Formula  Symmetry  Method  Energy of formation [eV per atom]
K2RbOBr  No. 123  GGA-PBEsol  -1.38
Y2Pt3PdZn2  No. 156  GGA-PBEsol  -0.91
Ta2MoWC3  No. 160  GGA-PBEsol  -0.27
MgZnHg2S4  No. 8  r²SCAN  -0.76